{"formula": "LuScNi4O8 (lutetium scandium nickel oxide)", "sg": "C2/m, no. 12", "xc": "PBEsol", "atomic volume [Å3/atom]": 10.7}
{"formula": "HfPbO2S", "sg": "P4/mmm, no. 123", "case": "at 10 GPa", "xc": "PET-OMAD-S (machine-learned potential)", "atomic volume [Å3/atom]": 15.9}